DFT results

Task: estimate the DFT (r2SCAN) result for ZrFe5Ge (Pmma, No. 51).
Answer: D_calc 7.56 g cm⁻³, E_hull (compound itself excluded from the hull) 54 meV per atom, E_coh 4.91 eV atom⁻¹ and electronic density of states at the Fermi level N(EF) 0.64 per eV per atom

Q: What does DFT (r2SCAN) give for Cr2CoP3 (Pnma, No. 62)?
A: The K0 is 74 GPa.

Q: What does DFT (r2SCAN) give for rock-salt ZrN (Fm-3m, No. 225)?
A: The magnetization M is 0.00 μ_B/atom.

Task: estimate the r2SCAN+rVV10 result for BeAs2O6 (C2, No. 5).
Answer: volume 11.8 Å³/atom